Calculated properties

| formula | symmetry | case | functional | energy above the convex hull with all hydrogen removed [meV per atom] |
|---|---|---|---|---|
| InNi₃H | P6₃/mmc, #194 | element: H | PBE | 30 |
| MgNi3H | Pm-3m | element: H | r²SCAN | 98 |